## a-SiO2 with a surface OH coverage of 4.1 per nm², reaction O-[C4H12NSi]* + Ru(EtCp)(dmpd) → O-Ru(EtCp)* + [C4H12NSi]dmpd (Ru(EtCp)(dmpd) = (2,4-dimethylpentadienyl)(ethylcyclopentadienyl)ruthenium) at a full inhibitor layer of bis(dimethylamino)dimethylsilane (bound by SiMe2(NMe2)2 + H* → SiC4H12N* + C2H7N; 2.1 per nm²), less one molecule per cell,, 1.45 nm² surface unit cell
optB88-vdW//r²SCAN+rVV10 results
remark: not checked against measurements; from a constrained structure, not a true saddle; one patch of a glass that a learned potential made; the reference layer relaxed to a lower form; the slab has a lower form
apparent barrier (transition state vs. separated reactants): 2.54 eV
ΔE‡ (from the adsorbed state): 3.73 eV

## Al3O3N (amorphous), reaction Al-O + H2O → Al-OH + H-O of one molecule with one Al-O bond, average of 2 typical bonds
rev-vdW-DF2 on r²SCAN+rVV10 geometries results
remark: barely checked against measurements; a learned potential made the glass; probably about 0.2 eV too low, to judge by coupled cluster on molecules; the search is unsure in glasses with a metal; many such bonds gave no path; the molecule may have easier ways to react; at some sites the attacked bond doesn't fully break; at some sites it includes a lasting rearrangement of the glass
transition-state energy relative to the gas-phase molecule and pristine glass: 1.73 eV

## amorphous Si3N4 film surface with NH2 and NH site densities of 4.3 and 4.3 nm⁻², respectively, reaction [C5H7O2]* + Mo(PhEt)2 → [C5H7O2]Mo(PhEt)* + PhEt (Mo(PhEt)2 = bis(ethylbenzene)molybdenum) at a full inhibitor layer of acetylacetone (enol) (bound by Hacac + NH2* → C5H7O2* + NH3; 3.4 per nm²), 1.16 nm² surface unit cell
optB88-vdW//r²SCAN+rVV10 results
remark: not checked against measurements; from a constrained structure, not a true saddle; its edge-sharing tetrahedra may be unusually reactive; one patch of a glass that a learned potential made; the products lie above the transition state; the slab has a lower form
apparent barrier (transition state vs. separated reactants): 0.65 eV

## clean ruthenium (0001) surface, reaction HfCp(NMe2)3 → Hf(C5H5)(NMe2)2* + NMe2* (HfCp(NMe2)3 = (cyclopentadienyl)tris(dimethylamido)hafnium) at a full inhibitor layer of methanethiol (bound by MeSH → CH3S* + ½ H2; 6.3 per nm²), 1.57 nm² surface unit cell
r²SCAN+rVV10 results
remark: not checked against measurements; from a constrained structure, not a true saddle
apparent barrier (transition state vs. separated reactants): 3.21 eV
ΔE‡ (from the adsorbed state): 3.91 eV
ΔETS, inhibited minus uninhibited surface, each at its best site: 5.70 eV

## clean tungsten (110) surface, reaction HfCp(NMe2)3 → C11H22HfN3* + H* (by C-H scission; HfCp(NMe2)3 = (cyclopentadienyl)tris(dimethylamido)hafnium) at a full inhibitor layer of butyl(dimethylamino)dimethylsilane (bound by SiMe2(nBu)(NMe2) → SiC8H20N* + ½ H2; 2.0 per nm²), less one molecule per cell,, 1.48 nm² surface unit cell
optB88-vdW//r²SCAN+rVV10 results
remark: not checked against measurements; the top may be a constrained point on the way into the layer
apparent barrier (transition state vs. separated reactants): -0.95 eV
ΔETS, inhibited minus uninhibited surface, each at its best site: 1.57 eV

## m-ZrO2(-111) hydroxylated with 4.5 bridging OH nm⁻², reaction MoCl5 → MoCl4* + Cl* at a full inhibitor layer of bis(dimethylamino)dimethylsilane (bound by SiMe2(NMe2)2 + H* → SiC4H12N* + C2H7N; 2.3 per nm²), less one molecule per cell,, 1.33 nm² surface unit cell
ωB97M-V//r²SCAN+rVV10 results
remark: not checked against measurements; from a constrained structure, not a true saddle
apparent barrier (transition state vs. separated reactants): -2.89 eV
ΔE‡ (from the adsorbed state): 1.06 eV
ΔETS, inhibited minus uninhibited surface, each at its best site: 0.42 eV

## a-Al2O3 with a surface OH coverage of 7.2 per nm², reaction O-H* + Ru(EtCp)2 → O-Ru(EtCp)* + EtCpH (Ru(EtCp)2 = bis(ethylcyclopentadienyl)ruthenium) at a full inhibitor layer of acetylacetone (enol) (bound by Hacac + OH* → C5H7O2* + H2O; 3.6 per nm²), 1.11 nm² surface unit cell
r²SCAN+rVV10 results
remark: not checked against measurements; from a constrained structure, not a true saddle; one patch of a glass that a learned potential made; the slab has a lower form
apparent barrier (transition state vs. separated reactants): 3.98 eV
ΔETS, inhibited minus uninhibited surface, each at its best site: 3.11 eV

## OSG network (SiCOH) of composition Si27C18O45H54 with 1.5 silicon atoms per CH3 group, reaction Si-CH3 + CH3OH → Si-OCH3 + CH4 of one molecule with one Si-CH3 bond, at one 1.84 Å bond picked for a low transition state and for a low product, with the attacked Si bonded to 3 O and 1 C, and the leaving C to 3 H and 1 Si at angles of 109°, 112° and 112° to the bond
r²SCAN on r²SCAN+rVV10 geometries results
remark: barely checked against measurements; the glass is a bond-switching model; probably about 0.2 eV too low, to judge by coupled cluster on molecules
transition-state energy relative to the gas-phase molecule and pristine glass: 1.70 eV
transition-state energy above the molecule's lowest state beside the bond: 2.00 eV

## a-TiO2 with a surface OH coverage of 4.1 per nm², reaction O-H* + MoO2(acac)2 → O-MoO(OH)(acac)2* (MoO2(acac)2 = bis(acetylacetonato)dioxomolybdenum), 1.46 nm² surface unit cell
ωB97M-V//r²SCAN+rVV10 results
remark: r2SCAN+rVV10 missed its lab check on barriers; a higher saddle may lie on the way; a lower path may exist; one patch of a glass that a learned potential made
apparent barrier (transition state vs. separated reactants): -0.25 eV

## bare Mo(110), reaction MoOCl4 → MoOCl3* + Cl* at a full inhibitor layer of butylphosphonic acid (bound by BuPO3H2 → PC4H10O3* + ½ H2; 5.9 per nm²), 1.54 nm² cell
r²SCAN+rVV10 results
remark: not checked against measurements; from a constrained structure, not a true saddle
apparent barrier (transition state vs. separated reactants): 5.08 eV

## native copper oxide modeled as Cu2O(100) with 5.6 bridging OH nm⁻², reaction Hf(NMe2)4 → Hf(NMe2)3* + NMe2* (Hf(NMe2)4 = tetrakis(dimethylamido)hafnium) at a full inhibitor layer of bis(dimethylamino)dimethylsilane (bound by SiMe2(NMe2)2 + H* → SiC4H12N* + C2H7N; 1.4 per nm²), less one molecule per cell,, 1.43 nm² surface unit cell
r²SCAN+rVV10 results
remark: not checked against measurements; from a constrained structure, not a true saddle
apparent barrier (transition state vs. separated reactants): -0.88 eV
ΔE‡ (from the adsorbed state): 0.67 eV

## amorphous WO3 slab with a surface OH density of 4.1 per nm², modeling the native oxide on tungsten, reaction [C2H3O2]* + MoO2Cl2 → Cl* + [C2H3O2]MoO2Cl at a full inhibitor layer of acetic acid (bound by AcOH + OH* → C2H3O2* + H2O; 3.4 per nm²), 1.46 nm² surface unit cell
optB88-vdW//r²SCAN+rVV10 results
remark: not checked against measurements; one patch of a glass that a learned potential made
apparent barrier (transition state vs. separated reactants): 1.18 eV
ΔE‡ (from the adsorbed state): 2.17 eV
energy of the adsorbed products relative to the separated reactants: -0.24 eV
E(separated products) − E(separated reactants): 0.27 eV

## clean cobalt (0001) surface, reaction [C4H7O]* + HfCl4 → Cl* + [C4H7O]HfCl3* at a full inhibitor layer of butanal (bound by butanal → C4H7O* + ½ H2; 6.1 per nm²), 1.47 nm² surface unit cell
r²SCAN+rVV10 results
remark: not checked against measurements; a higher saddle may lie on the way; the top may be a constrained point on the way into the layer
apparent barrier (transition state vs. separated reactants): 2.34 eV

## clean copper (111) surface, reaction [C4H4N]* + Hf(NMe2)4 → NMe2* + [C4H4N]Hf(NMe2)3* (Hf(NMe2)4 = tetrakis(dimethylamido)hafnium) at a full inhibitor layer of pyrrole (bound by pyrrole → C4H4N* + ½ H2; 4.0 per nm²), less one molecule per cell,, 1.48 nm² surface unit cell
rev-vdW-DF2//r²SCAN+rVV10 results
remark: not checked against measurements
apparent barrier (transition state vs. separated reactants): -0.61 eV
ΔE‡ (from the adsorbed state): 0.35 eV
energy of the adsorbed products relative to the separated reactants: -1.11 eV

## FSG (SiOF) with 7 at.% F (modeled as Si36F8O68), reaction Si-F + NH3 → Si-NH2 + HF of one molecule with one Si-F bond, at one typical bond of length 1.58 Å, where the Si under attack is bound to F at 1.58 Å and three O at 1.60, 1.62 and 1.62 Å, and the departing F to 1 Si
r²SCAN+rVV10 results
remark: barely checked against measurements; the glass is a bond-switching model; probably about 0.2 eV too low, to judge by coupled cluster on molecules
transition-state energy relative to the gas-phase molecule and pristine glass: 0.86 eV
transition-state energy above the molecule's lowest state beside the bond: 1.31 eV

## bare TiN(100), reaction Ru(EtCp)(dmpd) → Ru(EtCp)* + dmpd* (Ru(EtCp)(dmpd) = (2,4-dimethylpentadienyl)(ethylcyclopentadienyl)ruthenium) at a full inhibitor layer of ethanol (bound by EtOH → C2H5O* + ½ H2; 6.7 per nm²), 1.78 nm² cell
r²SCAN+rVV10 results
remark: not checked against measurements; a surface atom is drawn up, over an unknown barrier; from a constrained structure, not a true saddle
apparent barrier (transition state vs. separated reactants): 6.63 eV
ΔE‡ (from the adsorbed state): 7.17 eV
ΔETS, inhibited minus uninhibited surface, each at its best site: 6.54 eV